Computed values

## elementary step N$_2$H$_4$* → NH$_2$NH* + H* on Cl-covered Mo(110) with 8.9 preadsorbed Cl atoms per nm², supercell area of 1.12 nm²
harmonic transition-state theory on r²SCAN+rVV10//rev-vdW-DF2 results
remark: the same calculation in rev-vdW-DF2 missed its lab check on clean surfaces' barriers; the barrier may be too high, as the path starts above the reactants' lowest state; the layer rearranges into a higher form than its reference, and a lower one may exist
log10 of the reaction probability per collision from the gas (300 °C, if the layer doesn't block it): -8.2

## the reaction CH3OH* → CH2OH* + H* on Ru(0001) precovered with 1.3 PhEt per nm², 1.59 nm² cell, PhEt: ethylbenzene
harmonic transition-state theory on optB88-vdW//rev-vdW-DF2 results
remark: the same calculation in rev-vdW-DF2 missed its lab check on clean surfaces' barriers; any barrier to entering the layer is left out
log10 of the reaction probability per collision from the gas (300 °C, if the layer doesn't block it): -4.9